DFT results

compound	symmetry	system	functional	remark	result
monoclinic GaAl4AsSb4	#8	-	r²SCAN	-	reciprocal of the direction-averaged inverse hole effective mass 0.193 m_e
monoclinic CuBi2S4	#12	-	GGA-PBEsol	-	DOS near EF (about ±0.4 eV) 0.458 states/eV per atom
Mg2NaAlTe4	I-42m	-	GGA-PBEsol	-	c13 28.51 GPa; c33 29.77 GPa; c44 14.21 GPa; ν_VRH 0.372; longitudinal sound speed in the polycrystalline material 3.363 km s⁻¹; polycrystalline transverse sound velocity 1.518 km s⁻¹
monoclinic tungsten sulfoselenide	#12	C2/m ordered phase, 55% dissimilar pairs	PET-OMAD-S+D3(BJ) (machine-learned potential)	-	cell volume per atom 17.8 Å³ per atom
orthorhombic Hf4Zr2InBi2	#38	-	GGA-PBEsol	without LO-TO splitting	highest optical phonon frequency at Γ 231 cm^-1
Cd5S2SeTe2	R-3m	-	r²SCAN	-	cell volume per atom 24.0 Å³ per atom
Mn2Co3Si	P63/mmc	-	rMS-RPBEl	-	DOS near EF (about ±0.4 eV) 0.855 states/eV per atom; spin polarisation near the Fermi level -50.78 %; maximum site-projected spin moment 3.648 Bohr magnetons
TaBi2	Pnma	-	r²SCAN	-	DOS near EF (about ±0.4 eV) 0.671 states/eV per atom